With DFT (PBEsol), we obtain for Al2 Fe1 Ni1 in #123 a DOS near EF (about ±0.2 eV) of 0.564 states/eV per atom and an avg. Fermi velocity vF of 3.062 10⁵ m/s.
With hybrid DFT (HSE06), we obtain for C1 Lu4 S2 in #65 a DOS near EF (about ±0.2 eV) of 0.319 states/eV per atom.
With DFT (PBEsol), we obtain for NbS in P-6m2 (+2% biaxial strain in the (10-10) plane, other dimensions held) a DOS near EF (about ±0.2 eV) of 0.644 states/eV per atom, an avg. Fermi velocity vF of 5.583 10⁵ m/s, a strain-induced change in total energy of 16.63 meV/atom and an average in-plane stress (tensile positive) of 8.821 GPa.
With DFT (PBEsol), we obtain for BaAuNiAs2 in I-4m2 a DOS near EF (about ±0.2 eV) of 0.574 states/eV per atom.
Calculations on CuGaTe2 (copper gallium telluride) in #166 with DFT (PBEsol) yield a DOS near EF (about ±0.2 eV) of 0.576 states/eV per atom, an avg. Fermi velocity vF of 7.468 10⁵ m/s, a directionally averaged bare plasma frequency of 6.680 eV, an ωp (basal plane) of 6.604 eV, a free-carrier plasma energy in the c direction of 6.830 eV and a direction-averaged resistivity scaling figure of merit (ρ0λ) of 9.395 10⁻¹⁶ Ω m².
With optPBE-vdW, we obtain for MnPd2Ga in Fm-3m a DOS near EF (about ±0.2 eV) of 0.502 states/eV per atom, an avg. Fermi velocity vF of 6.263 10⁵ m/s, a spin polarization near EF of -21.36 % and a largest single-site spin moment (m_max) of 3.798 Bohr magnetons.
Calculations on Mg7Zn in Fm-3m with SOGGA (remark: doubtful: the k-mesh, or the interpolation on it, may be too coarse) yield a DOS near EF (about ±0.2 eV) of 0.459 states/eV per atom.
Calculations on C3 Nb2 Ta1 in #71 with r2SCAN+SOC yield a DOS near EF (about ±0.2 eV) of 0.323 states/eV per atom.
With LAK, we obtain for Si2GeAl in Cm (on the lattice of Si2GeSn) a DOS near EF (about ±0.2 eV) of 0.317 states/eV per atom and an avg. Fermi velocity vF of 8.028 10⁵ m/s.
With WC, we obtain for C3 Ge2 Si5 in #119 a DOS near EF (about ±0.2 eV) of 0.161 states/eV per atom.
With r2SCAN+SOC, we obtain for Pt1 Ta1 Zn2 in #99 a DOS near EF (about ±0.2 eV) of 0.281 states/eV per atom and an avg. Fermi velocity vF of 5.879 10⁵ m/s.
Calculations on NiAl (nickel monoaluminide) in #59 with DFT (LDA) yield a DOS near EF (about ±0.2 eV) of 0.557 states/eV per atom and an avg. Fermi velocity vF of 4.586 10⁵ m/s.